Computed values

Task: estimate the r2SCAN-D4//PBE0-D3(BJ) result for the gas-phase reaction InH2(SiH3) → InH + SiH4 (remark: not checked against measurements).
Answer: ΔH^‡(298 K), single step 128.1 kJ mol⁻¹

Task: estimate the DFT (PBEsol) result for the C11b MoSi$_{2}$ ($\bar{9}$ 3 4)/($\bar{5}$ $\bar{1}$ 20) 60° asymmetric grain boundary (remark: not checked against measurements; a lower structure may exist).
Answer: GBE 1.69 J m⁻²

Q: What does RPBE//rev-vdW-DF2 give for the reaction Ti(N(CH3)2)(Cp)* → Ti(Cp)* + N(CH3)2* on Si/Ti-terminated C54-TiSi2(131) (axes a < b < c)?
A: The energy barrier for the surface reaction from the adsorbed initial state is 1.18 eV.

Q: What does PBE0-D3(BJ)//ωB97X-D3(BJ) give for the gas-phase ion-pair formation e⁻ + SnMe2(OMe) → SnMe(OMe)⁺ + CH3⁻ + e⁻ (remark: not checked against measurements)?
A: The thermochemical onset at 0 K is 9.30 eV.

Q: What does rev-vdW-DF2 give for the C$_{2}$H$_{5}$ adsorbate on Ir(111)?
A: The shortest C–Ir bond length between adsorbate and surface is 2.14 Å, the longest C–H bond in the adsorbed species is 1.11 Å and the internal C-C bond length of the adsorbate is 1.52 Å.

Q: What does PBE0-D3(BJ) give for the gas-phase reaction Zr(NMe2)3(NEt2) → Zr(NMe2)3 + NEt2 (remark: not checked against measurements)?
A: The bond strength as the dissociation enthalpy at T = 298 K is 351.0 kJ mol⁻¹ and the entropy of reaction at 298 K and 1 bar is 190 J/(mol K).

Q: What does ωB97X-D3(BJ) give for gaseous Cu(acac)(PH3) (name: (acetylacetonato)(phosphine)copper)?
A: The Cu Hirshfeld charge is 0.33 e, the sum of Hirshfeld atomic charges over the acetylacetonate ligand is -0.46 e and the net charge on coordinated phosphine from Hirshfeld population analysis is 0.13 e.

Task: estimate the HSE06 ΔSCF result for an O atom (bonded to 2 Si at 1.61 to 1.70 Å with an angle of 160°; 1.7 Å from the defect's centre; at the Si/SiO2 interface at the channel's lower face) at a Si dangling bond (backed by two Si and one O) (charge -1; 0.1 Å into the Si from the Si/SiO2 interface at the channel's lower face) in a stack of HfO$_{2}$/SiO$_{2}$/(001) Si heterostructure (remark: atoms' shifts narrowly missed their lab check; one small model of the interface).
Answer: E$_{B}$(O 1s, with defect) − E$_{B}$(O 1s, same atom without defect) -1.09 eV

Q: What does r2SCAN+rVV10 give for Cl substituting for Si at the coincidence interface of Pnma NiSi(010) with two sheets of graphene (one solute atom per 1.13 nm², matched at 4:21 surface cells, rotated by 12.6°, graphene strained by 2.4% and 1%) (remark: not checked against measurements; an idealized interface, with no sites tried inside the graphene)?
A: The E$_{seg}$^FS, substitutional solute from bulk NiSi to the NiSi fracture surface (negative = bound) is -4.21 eV.

Q: What does rev-vdW-DF2//r2SCAN+rVV10 give for bis(ethylbenzene)molybdenum adsorbed on a full inhibitor layer of butanal (bound by butanal → C4H7O* + ½ H2; 4.0 per nm²) on clean W(110) (1.48 nm² cell) (remark: not checked against measurements)?
A: The adsorption energy for molecular (undissociated) adsorption, negative if favourable is -0.67 eV.

Q: What does DFT (r2SCAN) give for SnAu$_{2}$Y$_{2}$ (#136) (r2SCAN structure)?
A: The v$_{F}$ (Fermi-surface average) is 5.87 ×10⁵ m/s.

Q: What does r2SCAN-D4//ωB97X-D3(BJ) give for the gas-phase ion-pair formation e⁻ + InMe2(AsH3) → InMe2⁻ + AsH3⁺ + e⁻ (remark: not checked against measurements)?
A: The thermochemical onset at 0 K is 8.76 eV.